MgRhCu₂ (P4/mmm, No. 123), neutral nitrogen interstitial defect (Nᵢ), calculated in a cell of 32 atoms by PBEsol -> mean density of states in a window of roughly ±0.4 eV centred on EF 0.416 states/eV per atom
Mg₂Pd₃AuZn₁₀ (Cm, No. 8) by r2SCAN -> mean density of states in a window of roughly ±0.4 eV centred on EF 0.280 states/eV per atom, mixing energy relative to MgPd₂Zn₅ and MgAu₂Zn₅ in the Immm structure 1.423 meV/atom
NiIn₅ (I4/mcm, No. 140), neutral vacancy on the indium sublattice (VIn) (10-fold site), calculated in a cell of 24 atoms by HSE06 (remark: doubtful) -> mean density of states in a window of roughly ±0.4 eV centred on EF 0.381 states/eV per atom
CaPt₃P (Pm, No. 6), neutral vacancy on the phosphorus sublattice (VP), calculated in a cell of 30 atoms by rev-vdW-DF2 -> mean density of states in a window of roughly ±0.4 eV centred on EF 0.347 states/eV per atom
TaMo₂ReSe₈ (Pmm2, No. 25), antimony substitutional on molybdenum (SbMo) (site 2 of 2), substituted fraction x = 1/4 by r2SCAN+rVV10 -> mean density of states in a window of roughly ±0.4 eV centred on EF 0.324 states/eV per atom, spin polarisation near the Fermi level -2.04 %, net magnetic moment of the simulation cell (spin only) 0.628 Bohr magnetons, maximum local spin moment 0.310 Bohr magnetons
PdAuO₂ (P6₃/mmc, No. 194), gallium substitutional on gold (GaAu), substituted fraction x = 1/8 by r2SCAN+SOC -> mean density of states in a window of roughly ±0.4 eV centred on EF 0.546 states/eV per atom
VNb2TaC4 (P4/mmm), W substituting for Nb, 1 in 8 by r2SCAN+SOC (remark: doubtful: the cells may differ in a second way, such as a distortion that only some of them made, so their differences needn't come from the stated change) -> mean density of states in a window of roughly ±0.4 eV centred on EF 0.432 states/eV per atom
Sr3Zn11 (C2/m), neutral O interstitial, 28-atom cell by TM -> mean density of states in a window of roughly ±0.4 eV centred on EF 0.367 states/eV per atom
In₄N₂PAs (P3m1, No. 156), tellurium substitutional on phosphorus (TeP), substituted fraction x = 1/4 by HSE06 -> mean density of states in a window of roughly ±0.4 eV centred on EF 0.060 states/eV per atom
Lu₅Ga₃O (Fmmm, No. 69), neutral vacancy on the lutetium sublattice (VLu) (4-fold site), calculated in a cell of 36 atoms by r2SCAN -> mean density of states in a window of roughly ±0.4 eV centred on EF 0.453 states/eV per atom
MoCu₂Al₆ (P-3m1, No. 164), neutral antisite molybdenum on the aluminum sublattice (MoAl) (4-fold site), calculated in a cell of 36 atoms by r2SCAN (remark: doubtful: the cell's symmetry or starting geometry may have kept it from a lower structure) -> mean density of states in a window of roughly ±0.4 eV centred on EF 0.425 states/eV per atom
Au4Cu (I4/mmm), In substituting for Au (next to 8 Au and 4 Cu), 1 in 20 by HSE06 (remark: doubtful: the k-mesh, or the interpolation on it, may be too coarse) -> mean density of states in a window of roughly ±0.4 eV centred on EF 0.223 states/eV per atom